Q: What does PBEsol give for the neutral V_La defect (next to 3 As, 3 Ge and 8 La) in La10Ge3As3 (space group P31m) (48 atoms per supercell)?
A: The electronic density of states near the Fermi level (within about 0.4 eV) is 0.991 states/eV per atom.

Q: What does WC give for CoNi2Sn4 (space group C2/m)?
A: The electronic density of states near the Fermi level (within about 0.2 eV) is 0.573 states/eV per atom.

Task: estimate the r²SCAN+D3(BJ) result for the Cl_S defect (next to 2 Ta and 1 V) in Ta2MoVS8 (space group Pmm2) (12.5% Cl substitution).
Answer: lattice parameter along the a axis 3.239 Å, cell parameter along the b axis 12.24 Å, lattice parameter c 5.651 Å, mean dopant-site bond length (CN = 3) 2.527 Å and ΔV_atom/V_atom -0.163 %

Task: estimate the r2SCAN result for La2IrRhAu (space group Pm).
Answer: electronic density of states near the Fermi level (within about 0.4 eV) 0.589 states/eV per atom, shear modulus (VRH average) 20.34 GPa, Hill-averaged Young's modulus 56.61 GPa, excess enthalpy over a mechanical mixture of Cmmm La2Rh2Au and Cmmm La2Ir2Au 1.928 meV/atom, Poisson's ratio (Voigt–Reuss–Hill average) 0.392 and isotropic aggregate VP 3.229 km s⁻¹

Q: What does HSE03 give for the Zn_Mn defect in Mn3Al10 (space group P6_3/mmc) (sublattice concentration 1/6)?
A: The electronic density of states near the Fermi level (within about 0.4 eV) is 0.374 states/eV per atom, the spin polarization near EF is -5.80 % and the maximum local spin moment is 3.586 Bohr magnetons.

Q: What does vdW-DF-cx give for Au2Ag3 (001) (space group C2/m) (film thickness 13.6 Å)?
A: The electronic density of states near the Fermi level (within about 0.2 eV) is 0.258 states/eV per atom.

Task: estimate the r2SCAN result for Ag substituting for Cu in Pt2CuAl (space group P4/mmm) (1 in 8).
Answer: substitution energy E_sub 0.9 eV

Q: What does HISS+SOC give for the (010) surface of LaRuSi2 (space group P21/m) (8.2 Å film)?
A: The computed VBM–CBM gap is 0.0 eV.

Task: estimate the PBEsol result for the Pb_Al defect (site 3 of 3) in Al4CO4 (aluminum tetraoxycarbide) (space group Cmc2_1) (6.25% Pb substitution).
Answer: total spin moment per cell 1 Bohr magnetons and maximum local spin moment 0.290 Bohr magnetons

Task: estimate the mBEEF result for the Br_Li defect in LiLa2FeO6 (space group R-3) (sublattice concentration 1/4) (remark: not the ground state).
Answer: total spin moment per cell 14 Bohr magnetons and maximum local spin moment 3.234 Bohr magnetons

Task: estimate the PBEsol result for the Sb_Te defect (site 4 of 4) in Cd3Zn5S4Te4 (space group P3m1) (sublattice concentration 1/12) (remark: doubtful: the moment doesn't fit the electron count, so bands are partly filled on this k-mesh).
Answer: total spin moment per cell 0.778 Bohr magnetons and maximum local spin moment 0.105 Bohr magnetons

Task: estimate the HSEsol result for Hf4MoGe3 (101) (space group I4/mcm) (film thickness 9.3 Å).
Answer: electron work function 3.9 eV

Q: What does optB88-vdW give for O substituting for N (site 2 of 5) in Hf3Ti4C2N5 (space group R3m) (6.67% O)?
A: The electronic density of states near the Fermi level (within about 0.4 eV) is 0.329 states/eV per atom.

Q: What does WC give for NaTiAlTaO6 (space group R3) (remark: doubtful: it includes the strain energy of another functional's geometry)?
A: The ΔEf is -2.7 eV per atom.

Q: What does PBEsol give for La4RuCu2Au (space group Pmm2)?
A: The V/N is 24 Å^3/atom.

Q: What does PBEsol give for the (11-20) surface of OsTlO3 (space group R-3) (10.9 Å film)?
A: The nearest-neighbor distance averaged over all atoms is 2.018 Å, the slab thickness between the outermost nuclei is 10.27 Å and the minimum interatomic distance is 1.752 Å.